Simulation summary

TaMn₄Al₃ (110) surface (P4/mmm), thickness t = 10.6 Å / r2SCAN+rVV10 / work function φ: 4.60 eV
chromium(III) nitride (CrN) (I4/m), (101) facet, thickness t = 8.5 Å / DFT (LDA) / work function φ: 4.18 eV
ZrCoGe (P4/nmm), (001) surface, 6.4 Å film / TM / work function φ: 2.93 eV
CrIr₅ (101̄0) surface (P6̄2m), thickness t = 4.1 Å / DFT-PBEsol / work function φ: 5.25 eV
Hf₄NiSn (101) surface (P4/mcc), thickness t = 8.4 Å / DFT-HSE06 / work function φ: 3.70 eV
V2Ga, (110) film, about 11 Å thick, with Al for the outermost Ga / DFT-r2SCAN (remark: doubtful) / work function φ: 4.72 eV
TiTaB₃ (001) surface (Cmcm), thickness t = 10.7 Å / HSE03 / work function φ: 4.39 eV
CoPt3Ni2 (C2/m), (100) surface, 6.5 Å film / r2SCAN+rVV10 / work function φ: 5.03 eV